First-principles data

1. S2As2O9 in P21/c, No. 14, under 1 GPa: r²SCAN+D3(BJ)+SOC (remark: doubtful: the result may have an error that comes from the set-up or the analysis) electron effective mass 1.78 m0